Task: estimate the rev-vdW-DF2 result for inward diffusion of O at the Ir(111) surface (the most weakly bound atom of an adsorbed layer of 10.3 O atoms/nm² (6 per cell), with the others left on the surface, from its most stable site on the surface to that up to 2.15 Å deep) (remark: not checked against measurements; the saddle leads to a state with a displaced host atom).
Answer: overall barrier (without zero-point energy) 2.42 eV, zero-point correction to the barrier -0.01 eV and rate prefactor (300 °C) 6e+12 s⁻¹

Q: What does ωB97X-D3(BJ) give for the gas-phase protolysis Ru(EtCp)2 + CH3OH → Ru(CH3O)(EtCp) + EtCpH (EtCpH: 1-ethylcyclopentadiene)?
A: The reaction entropy at 298 K and 1 bar is 48.2 J/(mol K) and the zero-point contribution to the reaction enthalpy is -4.3 kJ/mol.

Q: What does HSE06 give for an O vacancy with added 2 F near the interface of amorphous HfO2 on amorphous InGaZn4O7 (0.2 Å into the amorphous HfO2 from interface 1) (remark: one site in one model; the defect moves or rebonds away from this site; a lower structure may be missing; not checked against measurements)?
A: The passivation reaction energy (negative if exothermic) exchanging atoms with F2 molecules (Fermi level at mid-gap of amorphous InGaZn4O7) is -3.14 eV and the passivation reaction energy (negative if exothermic) from 2 HF, releasing H2 (Fermi level at mid-gap of amorphous InGaZn4O7) is 2.67 eV.

Task: estimate the r2SCAN on r2SCAN+rVV10 geometries result for 2H-MoSe2 (P63/mmc) with Br on 6.25% of the Se sites (2.0×10²¹ cm⁻³) (bulk layered crystal, periodic array of neutral dopants, at the undoped r2SCAN+rVV10 lattice, no spin-orbit coupling) (remark: not checked against measurements).
Answer: shift on doping of the lowest level into which the conduction band edge splits (majority spin) -0.481 eV, spectral weight of the lowest level into which the conduction band edge splits (majority spin) 20 %, shift on doping of the second-lowest level into which the conduction band edge splits (majority spin) -0.160 eV, spectral weight of the second-lowest level into which the conduction band edge splits (majority spin) 52 %, shift on doping of the third-lowest level into which the conduction band edge splits (majority spin) 0.128 eV and spectral weight of the third-lowest level into which the conduction band edge splits (majority spin) 10 %

Q: What does one-shot HSE06 on r2SCAN+rVV10 orbitals and geometries give for a free-standing (011) slab of polar orthorhombic (Pca21) ZrO₂ with 4 cation layers (polar c axis, 1×2 supercell, 1 O²⁻ added to the positive surface and as many removed from the negative surface per 76 Å² cell, surfaces labeled by the as-cut polarization) (remark: not checked against measurements; the film left that phase as it relaxed, and what it became depends on the search; rough, as the bare film leaves this phase)?
A: The energy change from the bare film (per pair of charges put on the faces, negative if favorable) is 2.183 eV.

Q: What does r2SCAN give for Au substituting for Si in quartz (SiO₂) (space group P3₂21, no. 154) (net magnetization 1 μB (q = 0), 0 μB (q = -1)) (remark: this method missed its lab check)?
A: The transition level above valence band (0/-1) is 1.67 eV and the transition level below conduction band (0/-1) is 4.94 eV.

Q: What does scalar-relativistic MP2 give for an isolated Cl⁰–Nb⁰ atom pair (lowest-energy spin-unrestricted solution found) (remark: less sure, as one determinant describes the pair poorly; unlike r2SCAN's)?
A: The net number of unpaired spins (1.6 Å apart) is 2.

Task: estimate the PBEsol with spin–orbit coupling + Landauer transport result for the W-terminated WC-type WC(0001) / bcc Mo(110) junction (from bottom to top, 14:15 cell coincidence, strain no more than 1.1%, close-packed rows aligned) (remark: the same calculation in r2SCAN missed its lab check on sharp joins of pure metals; an idealized interface).
Answer: specific resistance 5.47 fΩ m², mean electron reflection probability (incident from the lower WC) 43.4 %, mean electron reflection probability (incident from the upper Mo) 89.8 % and Landauer conductance per area 0.1218 ×10¹⁵ S/m²

Q: What does r2SCAN give for an In atom (bonded to 5 O; 3.73 Å from the defect) at an O vacancy (charge 0; the missing O was bonded to 2 In and 1 Ga; nearest metals In at 1.7 Å, In at 1.8 Å, Ga at 2.2 Å, Ga at 2.9 Å and In at 3.4 Å) in amorphous InGaZnO4 of low density (5.24 g/cm³) (remark: not checked against measurements; a learned potential made the glass; with the core hole its sign may differ)?
A: The initial-state In 1s binding-energy shift (relative to its element's mean in the defect-free film) is 0.08 eV and the initial-state In 1s binding-energy shift (relative to the same atom without the defect) is -0.25 eV.

Task: estimate the PBEsol ΔSCF on r2SCAN+rVV10 geometries result for a surface N atom (bonded to 3 Si, and to C of the adsorbate; 1.4 Å below the adsorbate-free surface's top heavy atom) beside intact adsorbed MeCHO on amorphous Si₃N₄ (NH₂: 4.3 nm⁻², NH: 4.3 nm⁻²) (adsorbate coverage of 0.86 per nm²) (remark: its lab check passed, but had no case like this; one small patch, and a learned potential made the glass; the surface is metastable, as it has a lower form; at best metastable, as a reacted form is lower).
Answer: core-level N 1s binding energy (from the vacuum level of the adsorbate-free surface, calibrated to one measured line) 402.74 eV and core-level N 1s binding-energy shift (relative to the substrate's own line) 1.57 eV

Q: What does r2SCAN+rVV10 give for NH2 adsorbed on GaN(0001), with NH2 on three in four of the top Ga atoms and NH3 on the rest (adsorbed without dissociation, 0.95/nm²) (remark: not checked against measurements; the slab has an unscreened polarization field)?
A: The adsorption energy (negative if bound) is -0.27 eV.

Q: What does r2SCAN give for polar orthorhombic (Pca21) Hf0.5Zr0.5O2 with In on 3.12% of the cation sites and Ta on 3.12% of the cation sites (stress-free, one quasi-random Hf15Zr15InTaO64 cell) (remark: not checked against measurements)?
A: The Hill bulk modulus is 208 GPa and the Hill shear modulus is 110 GPa.

Q: What does r2SCAN+rVV10 on rev-vdW-DF2 geometries give for an ordered monolayer of the sulfonic acid C12H26O3S (R-SO3H → RSO3* + H*, R = dodecyl, H* on a surface anion) on (001) face of bare monoclinic WO₃ (3.69 molecules/nm², 2 per cell) (remark: this kind of calculation missed its lab check; such changes were mostly too negative; protons moved, so the layer isn't quite the equation's product)?
A: The change in work function on coating (the step in the vacuum level, with no band bending) is -0.68 eV.

Task: estimate the HSE06 on r2SCAN+rVV10 geometries result for B-doped layered hexagonal Al₀.₇₅Sc₀.₂₅N (8.33% of cation sites, layers held flat) (pinned to the wurtzite polymorph's (0001) surface mesh, biaxial in-plane strain of 0%, cation disorder from a single Al₃₂Sc₁₂B₄N₄₈ SQS) (remark: not checked against measurements).
Answer: energy relative to the wurtzite film 207.5 meV per formula unit

Q: What does PBE0-D3(BJ)//ωB97X-D3(BJ) give for the gas-phase dissociative ionization e⁻ + InEt2(hmds) → InEt(hmds)⁺ + C2H5 + 2 e⁻ (hmds: bis(trimethylsilyl)amido) (remark: not checked against measurements)?
A: The thermochemical threshold energy at 0 K is 7.91 eV.

Q: What does PBEsol ΔSCF on HSE06 geometries give for a C atom (bonded to 1 H at 1.09 Å and 3 Si at 1.98 to 2.01 Å; 4.8 Å from the defect's centre; 0.5 Å into the amorphous SiO2 from the interface at the Si face (0001) of 4H-SiC) at interstitial H (charge -1; 5.3 Å into the amorphous SiO2 from the interface at the Si face (0001) of 4H-SiC) in a stack of nitrided SiO₂ on the 4H-SiC{0001} faces (remark: atoms' shifts narrowly missed their lab check; one small model of the interface; atoms move off their sites)?
A: The core-level C 1s binding-energy shift (relative to the same atom without the defect) is -0.25 eV, the initial-state part of the C 1s shift (relative to the same atom without the defect) is -0.27 eV and the final-state (screening) part of the C 1s shift (relative to the same atom without the defect) is 0.02 eV.